alpha-quartz silicon(IV) oxide (P3221, trigonal), Be(Si), C2 geometry, q = -2
functional: r2SCAN meta-GGA
average Be–O bond length over 4 bonds to the defect Be: 1.629 Å
net μ_spin: 0 μ_B

pristine (-111) facet of monoclinic-phase HfO2, ordered monolayer of the alcohol C12H26O (R-OH → RO* + H*, R = dodecyl, H* on a surface anion), Γ = 4.58 molecules nm⁻², 2/cell
functional: optB88-vdW on rev-vdW-DF2 geometries
remark: not checked against measurements; protons moved, so the layer isn't quite the equation's product
energy of reaction per attached molecule starting from the unfunctionalised substrate and the gas (negative if downhill): -2.76 eV

amorphous InGaZnO4, In atom (bonded to 5 O; to 6 O without the defect; 3.93 Å from the defect) at an O vacancy holding one H (charge -1; as H on metal; the missing O was bonded to 1 In, 1 Ga and 1 Zn; nearest metals In at 1.6 Å, Ga at 1.7 Å, Zn at 2.5 Å, Zn at 2.7 Å and Ga at 3.7 Å)
functional: r2SCAN meta-GGA
remark: such values missed their lab check, which had only other elements; a learned potential made the glass; metals trap two of the electrons, and in HSE06 such forms are almost never as stable as charge +1
nuclear quadrupole interaction constant C_Q(¹¹⁵In): 159 MHz
quadrupolar asymmetry parameter ηQ: 0.55

a-Si3N4 with 4.3 NH2/nm² and 4.3 NH/nm², MoO2Cl2 adsorbed on a full inhibitor layer of acetylacetone (enol) (bound by Hacac + NH2* → C5H7O2* + NH3; 3.4 per nm²), simulation cell cross-section 1.16 nm²
functional: r²SCAN+rVV10
remark: one patch of a glass that a learned potential made; the slab has a lower form
minimum interatomic distance between Mo of the adsorbed molecule and O of the inhibitor layer: 2.17 Å
vertical position of the precursor's Mo atom relative to the topmost non-hydrogen atom of the unperturbed layer, positive above: 1.1 Å
q_Bader of the adsorbed molecule: -0.14 e